First-principles data

r²SCAN predicts that a neutral missing Sc atom (v_{Sc}) (site 4 of 5) in YSc₅InN₇ [R3m] (42-atom supercell, referenced to the pure elements) has a formation energy E_f of 10.3 eV.
LDA predicts that Sb substituting for Si (site 2 of 2) in SiO2 [Cc] (1 in 12) has a total magnetic moment per cell of 1 μ_B and a largest atomic spin magnetic moment of 0.201 μ_B.
r²SCAN predicts that Nb₄Mo₈IrRh₃ [Cm] has a theoretical band gap of 0.0 eV.
HSE06 predicts that Al₃P₂As [P3m1] has a theoretical widest band gap in the vicinity of the Fermi level of 2.068 eV and a theoretical HOMO-LUMO gap of 2.068 eV.
PBEsol+DMFT predicts that MnFe2Si [Fm-3m] has a maximum long-time d-shell magnetic moment in the paramagnetic phase of 2.699 μ_B and a max. d-shell μ_inst of 3.037 μ_B.
PET-OMat-S (machine-learned potential) gives a (101)-oriented surface of YV₂Al₄ [I4/mmm] (4.1-Å-thick slab) a surface energy of 1.6 J m⁻².
PBEsol gives FePtNi₂ [I4/mmm] a lowest Γ-point phonon frequency excluding acoustic modes (imaginary reported as negative) of 162.4 cm-1.
TM predicts that a neutral H interstitial in Ti3Ni4Ge2Si2 [C2/m] (33-atom cell) has a theoretical HOMO-LUMO gap of 0.000 eV.
MACE-MPA-0 (machine-learned potential) gives a (112̄0)-oriented surface of Hf₂ZrC₂N [P3m1] (8.1-Å-thick slab) a surface energy of 3.0 J m⁻².
HSE06 predicts that a (010)-oriented surface of Sc₂S₂Te [Immm] (12.6-Å-thick slab) has an E_vac − E_VBM of 5.8 eV.
rev-vdW-DF2 predicts that a neutral missing Al atom (v_{Al}) (site 2 of 4) in ordered Sr₀.₇₅Ca₀.₂₅Al₂ [Cm] (36-atom supercell, referenced to the pure elements) (remark: doubtful: it includes the strain energy of another functional's geometry) has a formation energy E_f of 1.3 eV.
OFR2 gives a Ta-for-Bi substitution (Ta_{Bi}) in tetradymite-type Bi₂Se₂Te (site fraction 1/14) (remark: doubtful: it includes the strain energy of another functional's geometry) an energy of substitution of 0.7 eV.
PET-OMat-S (machine-learned potential) gives V3Ni [Pm-3n] a formation energy per atom of -0.2 eV atom⁻¹.
r²SCAN gives a Se-for-I substitution (Se_{I}) in KICl₂ [R3̄m] (site fraction 1/7) an energy of substitution of 1.5 eV.
SOGGA gives the (100) surface of MgAc2O4 [I4/mmm] (5.9 Å film) (remark: doubtful: it includes the strain energy of another functional's geometry) a surface energy of 1.3 J m⁻².
PBEsol predicts that the (10-10) surface of C14 Laves phase ScTc2 [P63/mmc] (13.5 Å film) has a surface energy of 2.4 J m⁻².
LDA predicts that the (100) surface of stannite Ag2CdGeSe4 [I-42m] (5.9 Å film) has an electron affinity of 4.6 eV.
r²SCAN gives a neutral missing Ni atom (v_{Ni}) (site 2 of 3) in Ba₆Ni₅O₁₅ [R32] (26-atom supercell) a total magnetic moment per cell of 1.999 μ_B and a largest atomic spin magnetic moment of 0.262 μ_B.
HSE06 predicts that KNaZnSe₂ [C2/c] has a unit cell dimension a of 8.810 Å, a unit cell dimension b of 11.83 Å, a unit-cell edge length c of 6.776 Å, a ρ_calc of 3.344 g/cm³, a nearest-neighbor distance averaged over all atoms of 2.710 Å and a lattice angle β of the conventional cell of 126.6 °.
HSE06 predicts that a neutral missing F atom (v_{F}) in Na₂ThF₆ [P3̄1m] (27-atom supercell) has a theoretical widest band gap in the vicinity of the Fermi level of 6.669 eV, a theoretical HOMO-LUMO gap of 1.277 eV, a total magnetic moment per cell of 1 μ_B and a largest atomic spin magnetic moment of 0.127 μ_B.
PBEsol predicts that Nb substituting for Zr in cubic BaZrO3 [Pm-3m] (1 in 8) (remark: doubtful) has a total magnetic moment per cell of 0.331 μ_B and a largest atomic spin magnetic moment of 0.156 μ_B.
HSE06 gives a Te-for-Se substitution (Te_{Se}) (6-fold site) in Nb₃Se₄ [P6₃/m] (site fraction 1/24) an energy of substitution of 1.1 eV.
r²SCAN predicts that Te substituting for S (next to 6 Pb) in Pb3Sn2S2Se3 [R3m] (1 in 8) has a unit cell dimension a of 4.278 Å, a unit-cell edge length c of 53.27 Å, an average of the 6 shortest interatomic distances from the doping site of 3.165 Å and a change in cell volume per atom of 2.144 %.
r2SCAN+SOC predicts that a Sb-for-Sn substitution (Sb_{Sn}) (site 1 of 2) in ordered Sn₀.₂₅Si₀.₂₅Ge₀.₅ [Pmc2₁] (site fraction 1/8) (remark: doubtful: it includes the strain energy of another functional's geometry) has an energy of substitution of 0.6 eV.